PET-MAD (a learned potential) predicts that boron migrating across the O–Si(IV)–O unit around site 102 (141° and 162° Si–O–Si bridges) in SiO₂ glass with a single oxygen vacancy has an energy change in the hop of -0.269 eV and a migration barrier of 2.99 eV.

PET-MAD (a learned potential) gives P hopping along Ge(for Si³⁺)-CH2(for O)-Si⁴⁺ at a Si(110)/SiO2 interface, model A (across 19: Si-O-Si 143°) at +4.4% strain an energy change in the hop of 0.340 eV and a migration barrier of 0.944 eV.

PET-MAD (a learned potential) predicts that B migration along Si²⁺–O–Ge (Ge replacing Si⁴⁺) at the Si(001)/SiO₂ interface under -1.2% strain (model B, across 21, ∠Si–O–Si = 150°) has an energy change in the hop of -0.779 eV and a migration barrier of 0.56 eV.

r²SCAN (CP2K, relaxed) predicts that the Si⁴⁺–O–Si⁴⁺ diffusion path of aluminum across site 27 (Si–O–Si = 137°) in a-SiO₂ structure B has an energy change in the hop of 0.263 eV and a migration barrier of 0.606 eV.

PET-MAD (a learned potential) predicts that carbon diffusing via Si⁰–Si³⁺–O at the SiO₂/Si(110) interface strained by -3.5% (model A, entry 62: d(Si–Si) = 2.34 Å, ∠Si–O–Si = 150°) has an energy change in the hop of 3.47 eV and a migration barrier of 3.73 eV.

PET-MAD (a learned potential) predicts that C hopping along Si⁰-Si³⁺-NH(for O) at a Si(001)/SiO2 interface, model A (entry 1: Si-Si 2.39 Å, Si-O-Si 118°) has an energy change in the hop of 1.95 eV and a migration barrier of 2.77 eV.

PET-MAD (a learned potential) gives P migration along O-Si⁴⁺-O at the Si(001)/SiO₂ interface (model B, around site 10, Si-O-Si angles 137° and 121°) an energy change in the hop of 0.748 eV and a migration barrier of 2.07 eV.

PET-MAD (a learned potential) gives an atom of phosphorus moving along C–O–Si⁴⁺ at the interface between Si(110) and SiO₂ (model A, carbon occupying a Si³⁺ position, crossing bridge 19 with a Si–O–Si bond angle of 143 degrees) an energy change in the hop of 1.38 eV and a migration barrier of 1.87 eV.

PET-MAD (a learned potential) gives the B diffusion step at the interface between Si(001) and SiO₂ (model B, +7.5% strain, Si²⁺→N→Ge pathway across site 32, N in place of O, Ge in place of Si⁴⁺, Si-O-Si 168°) an energy change in the hop of -0.366 eV and a migration barrier of 2.34 eV.

PET-MAD (a learned potential) predicts that O hop in a-SiO₂ with one VO (path O–Si⁴⁺–O around site 63, θ(Si–O–Si) = 127°, 147°) has an energy change in the hop of -1.03 eV and a migration barrier of 0.993 eV.

PET-MAD (a learned potential) predicts that the Si jump along O-Si⁴⁺-O around site 28 (Si-O-Si bond angles of 148° and 148°) in Si(001)/SiO₂ interface model A strained by +0.7% has an energy change in the hop of -0.403 eV and a migration barrier of 0.866 eV.

HSE06 gives O hopping along Ge(for Si⁰)-Si²⁺-CH2(for O) at a Si(111)/SiO2 interface, model C (entry 45: Si-Si 2.42 Å, Si-O-Si 139°) with charge +1 an energy change in the hop of 1.26 eV and a migration barrier of 3.77 eV.

r²SCAN (VASP, relaxed, cutoff ev: 600, force limit: 0.02) predicts that N hopping along Si⁴⁺-O-Si⁴⁺ in amorphous SiO2, model A (across 1: Si-O-Si 119°) has an energy change in the hop of 0.0506 eV and a migration barrier of 0.838 eV.

PET-MAD (a learned potential) predicts that Ga hopping along Sn(for Si²⁺)-O-Si²⁺ at a Si(001)/SiO2 interface, model B (across 13: Si-O-Si 143°) has an energy change in the hop of 0.329 eV and a migration barrier of 0.391 eV.

PET-MAD (a learned potential) gives As hopping along Si⁰-Si³⁺-O at a Si(110)/SiO2 interface, model C (entry 9: Si-Si 2.34 Å, Si-O-Si 134°) with charge +1 an energy change in the hop of 0.952 eV and a migration barrier of 1.67 eV.

PET-MAD (a learned potential) predicts that Se migration along the Si⁰-Si²⁺-O path at the Si(001)/SiO₂ interface under -1.5% strain (model B, entry 21, Si-Si bond length 2.35 Å, Si-O-Si bond angle 142°) has an energy change in the hop of 2.47 eV and a migration barrier of 3.51 eV.